Simulation summary

| Formula | Case | Functional | Remark | Result |
|---|---|---|---|---|
| amorphous Al2O3 with 7.2 OH per nm² | reaction [C2H3O2]* + Hf(NMe2)4 → NMe2* + [C2H3O2]Hf(NMe2)3* (Hf(NMe2)4 = tetrakis(dimethylamido)hafnium) at a full inhibitor layer of acetic acid (bound by AcOH + OH* → C2H3O2* + H2O; 5.4 per nm²), less one molecule per cell,, 1.11 nm² cell, gas at 10 Pa | transition-state theory on optB88-vdW//r2SCAN+rVV10 | not checked against measurements; one patch of a glass that a learned potential made; the reference layer relaxed to a lower form; the slab has a lower form; with estimated vibrations | Arrhenius activation energy of the reaction from the adsorbed state at 250 °C 1.70 eV; log10 of the first-order rate constant for reaction of the adsorbed species, in s⁻¹, at 250 °C -3.3; lg(r_f / s⁻¹) per site, reverse reaction excluded, T = 250 °C -11.4 |
| a-SiO₂ with a surface OH coverage of 4.1 per nm² | reaction Mo(CO)6 → Mo(CO)5* + CO at a full inhibitor layer of benzotriazole (bound by benzotriazole + OH* → C6H4N3* + H2O; 2.1 per nm²), 1.45 nm² cell, gas at 10 Pa | transition-state theory on optB88-vdW//r2SCAN+rVV10 | not checked against measurements; one patch of a glass that a learned potential made; the slab has a lower form; with estimated vibrations | Arrhenius activation energy of the reaction from the adsorbed state at 250 °C 1.42 eV; log10 of the first-order rate constant for reaction of the adsorbed species, in s⁻¹, at 250 °C -1.5; log k_b (base 10, backward reaction, s⁻¹) at 250 °C 7.6; activation energy from the local Arrhenius slope for gaseous product desorption at 250 °C 0.20 eV; common logarithm of k_des in s⁻¹ for the volatile product at 250 °C 11.6; log10 of the probability of reaction per gas-surface collision at 250 °C -10.0 |
| bare TiN(100) | reaction Et2S → C2H5S* + C2H5* (Et2S = diethyl sulfide), 1.16 nm² cell, gas at 10 Pa | transition-state theory on rev-vdW-DF2//r2SCAN+rVV10 | this method missed its lab check on sticking probabilities | Arrhenius activation energy of the reaction from the adsorbed state at 250 °C 1.10 eV; log10 of the first-order rate constant for reaction of the adsorbed species, in s⁻¹, at 250 °C 3.7; log k_b (base 10, backward reaction, s⁻¹) at 250 °C -0.1; lg(r_f / s⁻¹) per site, reverse reaction excluded, T = 250 °C -0.5 |
| amorphous HfO2 with 6.7 OH per nm² | reaction O-H* + RuO4 → O-RuO3(OH)*, 1.19 nm² cell, gas at 10 Pa | transition-state theory on rev-vdW-DF2//r2SCAN+rVV10 | this method missed its lab check on sticking probabilities; a structure isn't fully relaxed; one patch of a glass that a learned potential made | Arrhenius activation energy of the reaction from the adsorbed state at 250 °C 1.23 eV; log10 of the first-order rate constant for reaction of the adsorbed species, in s⁻¹, at 250 °C -0.5; lg(r_f / s⁻¹) per site, reverse reaction excluded, T = 250 °C -6.8 |